crystal; system; method; remark; result
amorphous InGaZnO4 of low density (5.24 g/cm³); O atom (bonded to 2 In and 2 Zn at 1.95 to 2.18 Å), defect-free, quenched sample 6; r2SCAN; "such values missed their lab check; a learned potential made the glass"; "quadrupole coupling C_Q of ¹⁷O 2.86 MHz; field-gradient asymmetry η 0.76"
amorphous mixed oxide of indium, gallium and zinc in the atomic proportions 2:1:1; "O atom (bonded to 1 In and 3 Zn; to 1 In and 4 Zn without the defect; 3.08 Å from the defect) at an O vacancy holding one H (charge -1; as H on metal; the missing O was bonded to 2 In and 1 Ga; nearest metals In at 1.9 Å, Ga at 2.1 Å, In at 2.3 Å, Zn at 2.7 Å and Zn at 3.2 Å)"; LAK on r²SCAN geometries; "such values missed their lab check; a learned potential made the glass; it may ionize in a larger cell; metals trap two of the electrons, and in HSE06 such forms are almost never as stable as charge +1"; quadrupole coupling C_Q of ¹⁷O 1.57 MHz
glassy Ga₂O₃; "O atom (bonded to 3 Ga; 2.15 Å from the defect) at an O vacancy (charge 0; the missing O was bonded to 3 Ga; nearest metals Ga at 1.3 Å, Ga at 1.7 Å, Ga at 2.4 Å, Ga at 3.3 Å and Ga at 3.7 Å)"; r2SCAN; "such values missed their lab check; a learned potential made the glass"; "quadrupole coupling C_Q of ¹⁷O 6.17 MHz; field-gradient asymmetry η 0.37"
non-crystalline In-Zn oxide of metal composition In:Zn = 1:2; O atom (bonded to 1 In and 3 Zn at 1.97 to 2.07 Å), defect-free, melt-quenched sample 2; LAK on r²SCAN geometries; "such values missed their lab check; a learned potential made the glass"; quadrupole coupling C_Q of ¹⁷O -1.11 MHz
amorphous In2O3; "O atom (bonded to 4 In; 3.05 Å from the defect) at an O vacancy (charge +2; the missing O was bonded to 3 In; nearest metals In at 2.5 Å, In at 2.7 Å, In at 2.8 Å, In at 2.9 Å and In at 3.6 Å)"; LAK on r²SCAN geometries; "such values missed their lab check; a learned potential made the glass"; quadrupole coupling C_Q of ¹⁷O -1.21 MHz
non-crystalline In-Ga oxide of metal composition In:Ga = 2:1; "O atom (bonded to 1 In and 2 Ga; 2.52 Å from the defect) at an O vacancy holding one H (charge -1; as H on metal; the missing O was bonded to 3 In and 1 Ga; nearest metals In at 1.7 Å, Ga at 2.2 Å, In at 2.2 Å, Ga at 2.5 Å and Ga at 3.5 Å)"; LAK on r²SCAN geometries; "such values missed their lab check; a learned potential made the glass; metals trap two of the electrons, and in HSE06 such forms are almost never as stable as charge +1"; quadrupole coupling C_Q of ¹⁷O 6.32 MHz
amorphous mixed oxide of indium, gallium and zinc in the atomic proportions 2:1:2; "O atom (bonded to 2 In and 2 Zn; 3.79 Å from the defect) at interstitial H (charge +1; as a hydroxyl; nearest metals Ga at 2.3 Å, Zn at 2.4 Å, Ga at 2.5 Å, Ga at 2.9 Å and In at 3.3 Å)"; LAK on r²SCAN geometries; "such values missed their lab check; a learned potential made the glass; includes a lasting rearrangement of the glass"; quadrupole coupling C_Q of ¹⁷O -2.10 MHz
amorphous mixed oxide of indium, gallium and zinc in the atomic proportions 2:2:1; O atom (bonded to 2 In and 1 Ga at 1.84 to 2.26 Å), defect-free, melt-quenched sample 3; r2SCAN; "such values missed their lab check; a learned potential made the glass"; "quadrupole coupling C_Q of ¹⁷O 4.61 MHz; field-gradient asymmetry η 0.39"
amorphous mixed oxide of indium, gallium and zinc in the atomic proportions 1:3:2; O atom (bonded to 2 Ga and 1 Zn at 1.88 to 1.98 Å), defect-free, melt-quenched sample 3; LAK on r²SCAN geometries; "such values missed their lab check; a learned potential made the glass"; quadrupole coupling C_Q of ¹⁷O 3.49 MHz
amorphous In-Ga-Zn oxide (In:Ga:Zn = 2:3:1); "O atom (bonded to 1 In and 2 Ga; 2.70 Å from the defect) at an O vacancy holding one H (charge +1; as H on metal; the missing O was bonded to 2 In and 1 Ga; nearest metals Ga at 1.7 Å, In at 2.1 Å, In at 3.3 Å, In at 3.5 Å and Ga at 3.6 Å)"; LAK on r²SCAN geometries; "such values missed their lab check; a learned potential made the glass"; quadrupole coupling C_Q of ¹⁷O 2.91 MHz
amorphous In-Ga-Zn oxide (In:Ga:Zn = 1:1:2); O atom (bonded to 1 In and 2 Zn at 1.91 to 2.14 Å), defect-free, quenched sample 4; r2SCAN; "such values missed their lab check; a learned potential made the glass"; "quadrupole coupling C_Q of ¹⁷O 2.82 MHz; field-gradient asymmetry η 0.57"
amorphous In-Ga-Zn oxide (In:Ga:Zn = 1:2:1); "O atom (bonded to 2 In and 2 Zn; 3.03 Å from the defect) at an O vacancy holding one H (charge -1; as H on metal; the missing O was bonded to 3 In and 1 Ga; nearest metals Ga at 2.3 Å, In at 2.3 Å, In at 2.4 Å, In at 2.5 Å and Zn at 3.1 Å)"; HSE06 on r²SCAN geometries; "such values missed their lab check; a learned potential made the glass; it may ionize in a larger cell; metals trap two of the electrons, and in HSE06 such forms are almost never as stable as charge +1; includes a lasting rearrangement of the glass"; quadrupole coupling C_Q of ¹⁷O 2.31 MHz
non-crystalline In-Ga oxide of metal composition In:Ga = 1:1; "O atom (neighbours In at 2.04 Å (which has 6 O), In at 2.14 Å (5 O), In at 2.15 Å (7 O); 3.4 Å from the defect) at an O vacancy (charge 0; the missing O was bonded to 1 In and 2 Ga; nearest metals Ga at 1.4 Å, Ga at 1.6 Å, In at 2.6 Å, In at 3.8 Å and In at 3.9 Å)"; LAK on r²SCAN geometries; "such values missed their lab check; a learned potential made the glass; the sign means little, as η is near 1"; "quadrupole coupling C_Q of ¹⁷O 2.20 MHz; field-gradient asymmetry η 0.95"
non-crystalline Ga-Zn oxide of metal composition Ga:Zn = 2:1; "O atom (bonded to 2 Ga and 1 Zn; 2.96 Å from the defect) at an O vacancy (charge +2; the missing O was bonded to 3 Ga; nearest metals Ga at 2.2 Å, Ga at 2.2 Å, Ga at 2.8 Å, Ga at 3.3 Å and Zn at 3.4 Å)"; r2SCAN; "such values missed their lab check; a learned potential made the glass; includes a lasting rearrangement of the glass; the sign means little, as η is near 1"; "quadrupole coupling C_Q of ¹⁷O 4.33 MHz; field-gradient asymmetry η 0.97"
amorphous mixed oxide of indium, gallium and zinc in the atomic proportions 10:1:1; "O atom (bonded to 3 In; 2.84 Å from the defect) at an O vacancy holding two H (charge 0; as two H on metals; the missing O was bonded to 3 In and 1 Zn; nearest metals In at 2.1 Å, In at 2.2 Å, Zn at 2.3 Å, In at 3.1 Å and In at 3.2 Å)"; HSE06 on r²SCAN geometries; "such values missed their lab check; a learned potential made the glass"; quadrupole coupling C_Q of ¹⁷O 5.05 MHz
non-crystalline In-Zn oxide of metal composition In:Zn = 1:3; "O atom (bonded to 1 In and 2 Zn; to 1 In and 3 Zn without the defect; 3.04 Å from the defect) at an O vacancy holding two H (charge 0; as two H on metals; the missing O was bonded to 3 In and 1 Zn; nearest metals In at 2.1 Å, Zn at 2.1 Å, In at 2.2 Å, In at 2.6 Å and Zn at 2.9 Å)"; r2SCAN; "such values missed their lab check; a learned potential made the glass"; "quadrupole coupling C_Q of ¹⁷O 4.89 MHz; field-gradient asymmetry η 0.49"
amorphous Ga-Zn oxide (Ga:Zn = 1:2); "O atom (of a hydroxyl; neighbours Zn at 1.89 Å (which has 4 O), Zn at 2.13 Å (6 O); H at 0.967 Å; 0.97 Å from the defect) at interstitial H (charge -1; as a hydroxyl; nearest metals Ga at 2.3 Å, Zn at 2.3 Å, Zn at 2.4 Å, Zn at 2.6 Å and Zn at 2.7 Å)"; LAK on r²SCAN geometries; "such values missed their lab check; a learned potential made the glass; metals trap two of the electrons, and in HSE06 such forms are almost never as stable as charge +1; includes a lasting rearrangement of the glass"; "quadrupole coupling C_Q of ¹⁷O -6.29 MHz; field-gradient asymmetry η 0.67"
amorphous Ga-Zn oxide (Ga:Zn = 1:1); "O atom (bonded to 1 Ga and 3 Zn; 3.49 Å from the defect) at an O vacancy holding one H (charge -1; as H on metal; the missing O was bonded to 2 Ga and 2 Zn; nearest metals Zn at 1.9 Å, Ga at 2.1 Å, Ga at 2.1 Å, Zn at 2.2 Å and Zn at 3.2 Å)"; LAK on r²SCAN geometries; "such values missed their lab check; a learned potential made the glass; metals trap two of the electrons, and in HSE06 such forms are almost never as stable as charge +1"; quadrupole coupling C_Q of ¹⁷O -2.15 MHz
amorphous mixed oxide of indium, gallium and zinc in the atomic proportions 5:1:3; "O atom (bonded to 3 In; 3.41 Å from the defect) at an O vacancy (charge 0; the missing O was bonded to 4 In; nearest metals In at 1.8 Å, In at 2.2 Å, In at 2.3 Å, In at 2.5 Å and In at 3.7 Å)"; LAK on r²SCAN geometries; "such values missed their lab check; a learned potential made the glass"; quadrupole coupling C_Q of ¹⁷O 5.65 MHz
amorphous mixed oxide of indium, gallium and zinc in the atomic proportions 1:3:6; "O atom (bonded to 1 In, 1 Ga and 2 Zn; 3.04 Å from the defect) at interstitial H (charge +1; as a hydroxyl; nearest metals Zn at 2.5 Å, Zn at 2.7 Å, In at 2.7 Å, Zn at 2.7 Å and Ga at 2.8 Å)"; LAK on r²SCAN geometries; "such values missed their lab check; a learned potential made the glass; includes a lasting rearrangement of the glass; the sign means little, as η is near 1"; quadrupole coupling C_Q of ¹⁷O -2.54 MHz
non-crystalline In-Zn oxide of metal composition In:Zn = 1:1; "O atom (bonded to 2 In and 2 Zn; to 3 In and 1 Zn without the defect; 2.35 Å from the defect) at an O vacancy holding two H (charge +2; as one H on metal and a hydroxyl; the missing O was bonded to 2 In and 1 Zn; nearest metals Zn at 1.9 Å, In at 2.0 Å, In at 2.3 Å, In at 3.2 Å and In at 3.4 Å)"; r2SCAN; "such values missed their lab check; a learned potential made the glass"; "quadrupole coupling C_Q of ¹⁷O 3.20 MHz; field-gradient asymmetry η 0.37"
amorphous mixed oxide of indium, gallium and zinc in the atomic proportions 2:1:3; "O atom (bonded to 1 In and 3 Zn; 2.58 Å from the defect) at an O vacancy holding one H (charge -1; as H on metal; the missing O was bonded to 1 In, 1 Ga and 2 Zn; nearest metals In at 1.9 Å, Ga at 1.9 Å, Zn at 2.4 Å, Zn at 2.4 Å and Zn at 3.4 Å)"; HSE06 on r²SCAN geometries; "such values missed their lab check; a learned potential made the glass; it may ionize in a larger cell; metals trap two of the electrons, and in HSE06 such forms are almost never as stable as charge +1; the sign means little, as η is near 1"; quadrupole coupling C_Q of ¹⁷O 1.76 MHz
amorphous In-Zn oxide (In:Zn = 5:1); "O atom (bonded to 3 In; 2.87 Å from the defect) at an O vacancy holding two H (charge +2; as one H on metal and a hydroxyl; the missing O was bonded to 4 In and 1 Zn; nearest metals Zn at 2.0 Å, In at 2.3 Å, In at 2.6 Å, In at 2.7 Å and In at 2.8 Å)"; LAK on r²SCAN geometries; "such values missed their lab check; a learned potential made the glass"; quadrupole coupling C_Q of ¹⁷O 4.76 MHz
amorphous mixed oxide of indium, gallium and zinc in the atomic proportions 4:2:3; O atom (bonded to 3 In and 1 Zn at 2.00 to 2.29 Å), defect-free, melt-quenched sample 1; r2SCAN; "such values missed their lab check; a learned potential made the glass"; "quadrupole coupling C_Q of ¹⁷O -2.05 MHz; field-gradient asymmetry η 0.52"